DFT results

CsTlI₂ in P3̄m1, No. 164 was studied in PBE, where its volume equals 52 Å³ per atom.

Within r2SCAN, galena (PbS) in Fm-3m is found to have a highest zone-centre vibration of the computed cell of 100.0 cm⁻¹.

Within rVV10, an atomically thin sheet of HfZrS₃Te in Cm, No. 8 (5-layer) is found to have a cleavage energy of 0.4 J/m².

Within PBE, Al_Zr (4-fold site) in zirconium(IV) nitride in Fd3̄m, No. 227 (doped with 4.17% aluminum) is found to have a lattice constant a of 9.132 Å, a mean distance from the doped site to its 4 nearest neighbours of 2.013 Å and a change in volume per atom of -0.917 %.

The (0001) surface of δ-Al3Ni2 in P-3m1 (19.6 Å film) was studied in PW91, where its work function equals 4.1 eV.

Within PBEsol, silicon carbide in P6₃mc, No. 186 (ε_biaxial = +4.5%, strain plane (0001)) is found to have a calculated widest gap near the Fermi level of 1.713 eV and a calculated gap between filled and empty levels of 1.713 eV. Measurements on unstrained SiC (4H, P63mc) find a band gap of 3.2 eV (300 K).

Within PW91, a (010)-oriented BeHgZnTe₃ surface in Cm, No. 8 (6.4 Å slab) is found to have an electron affinity of 3.7 eV.

Si substituting for Ga (site 2 of 4) in InGa4N5 in R3m (1 in 12) was studied in PET-OMAD-S (machine-learned potential), where its substitution energy equals -1.1 eV.

Al substituting for Si (next to 3 Ge and 1 Si) in Ge2Si3 in P-1 (1 in 18) was studied in PET-MAD-S 1.6 (machine-learned potential), where its substitution energy equals 0.3 eV.

Sr2TiSnO6 in I4/m was studied in PBEsol, where its lattice constant a equals 5.585 Å, its lattice constant c equals 8.030 Å, its density equals 5.806 g/cm³, its mean distance to the nearest neighbour equals 2.092 Å and its mean distance from Sr to its 12 nearest neighbours equals 2.815 Å.

Within PET-OMat-S (machine-learned potential), a (112̄0)-oriented GaAl₃Sb₄ surface in R3m, No. 160 (6.5 Å slab) is found to have a surface energy of 0.5 J/m².

Within r2SCAN, neutral V_O (next to 2 Ti) in Pb₃Ti₂SnO₉ in Cmm2, No. 35 (30 atoms per supercell, pure elements as reference) (remark: doubtful: it includes the strain energy of another functional's geometry) is found to have a defect formation energy of 5.3 eV.

Within r2SCAN, the (11-20) surface of B4N2PAs in P3m1 (4.4 Å film) (remark: doubtful: it includes the strain energy of another functional's geometry) is found to have a surface energy of 0.1 J/m².

Within r²SCAN+D3(BJ), neutral V_O (next to 3 Ge) in GeSnO₄ in Pmn2₁, No. 31 (24 atoms per supercell, pure elements as reference) (remark: doubtful: it includes the strain energy of another functional's geometry) is found to have a defect formation energy of 5.1 eV.

Within HSE06, Ge₃SSeTe in Cm, No. 8 is found to have a calculated smallest direct gap of 0.956 eV.

Neutral V_Si in Zr₃W₂Si₃ in P6₃/mcm, No. 193 (periodic cell with 32 atoms) was studied in PBEsol, where its density of states within about 0.4 eV of the Fermi level equals 0.544 states/eV per atom.

MnVO4 in Cmmm was studied in rev-vdW-DF2, where its net moment equals 0.5 μB per atom.

The (11-20) surface of BaAu2 in P6/mmm (9.6 Å film) was studied in PBEsol, where its surface energy equals 0.7 J/m².

Mg3MnO4 in C2/m was studied in r2SCAN, where its largest spin moment on one atom equals 4.160 μB.

CdHgSe2 in P3m1 was studied in Stillinger-Weber (force field), where its volume equals 28 Å³ per atom.

Within PBEsol, palladium ditelluride in P3̄m1, No. 164 is found to have a lattice constant a of 4.039 Å, a lattice constant c of 5.074 Å, a density of 8.377 g/cm³, a mean distance to the nearest neighbour of 2.697 Å and a shortest distance between two atoms of 2.697 Å. Experiment gives it a = 4.037, c = 5.126 Å (Cd(OH)2 type, 293 K, X-ray powder diffraction) and a density of 8.29 g/cm³ (CdI2 type, polycrystal).

Within HSE06, Hg_In (site 2 of 2) in In₅GaN₆ in P31m, No. 157 (1 out of 15) (remark: doubtful) is found to have a net spin moment of the cell of 0.250 μB and a largest spin moment on one atom of 0.054 μB.

An atomically thin sheet of InGaSe₂ in R3m, No. 160 (3-layer) was studied in LDA (remark: doubtful), where its electron affinity equals 4.8 eV.

Within PBE, a (112̄0)-oriented TaVN₂ surface in P6̄m2, No. 187 (7.2 Å slab) is found to have a surface energy of 2.9 J/m².